Calculated properties

Formula	Space group	Case	Method	Remark	Result
4H-SiC	-	pair made of a vacancy on the carbon sublattice and substitutional aluminum on the silicon site (V$_{C}$–Al$_{Si}$), 4H polytype, charge +1, on the C site with 4 Si at 1.89 Å and the Si site with 4 C at 1.88 to 1.89 Å	r²SCAN	such values missed their lab check	C 1s ΔBE (initial state, defective minus perfect crystal, 3-atom average at 2.4 Å from the defect center) -0.12 eV; C 1s ΔBE (initial state, defective minus perfect crystal, 6-atom average at 3.2 Å from the defect center) 0.70 eV; initial-state ΔE$_{B}$(C 1s), defective minus perfect crystal, for a single atom 4.0 Å from the defect centre (lower signed value of 2 site types there) 0.30 eV; mean C 1s BE shift vs. defect-free bulk in the initial-state approximation (3 atoms 4.0 Å from the defect centre, higher-valued of 2 groups at this distance) 0.70 eV
C	No. 227	pair made of hydrogen in an interstitial position and a sulfur substitutional (H$_{i}$–S$_{C}$), charge +1	r²SCAN	such values missed their lab check	C 1s ΔBE (initial state, defective minus perfect crystal, 3-atom average at 1.7 Å from the defect center) 1.21 eV; C 1s ΔBE (initial state, defective minus perfect crystal, 3-atom average at 2.0 Å from the defect center) 1.14 eV; C 1s ΔBE (initial state, defective minus perfect crystal, 3-atom average at 2.3 Å from the defect center) 0.96 eV; initial-state shift in C 1s core-electron binding energy (ΔCEBE) from its perfect-crystal value, for a single atom 2.4 Å from the defect center 0.79 eV; C 1s ΔBE (initial state, defective minus perfect crystal, 4-atom average at 2.7 Å from the defect center) 1.02 eV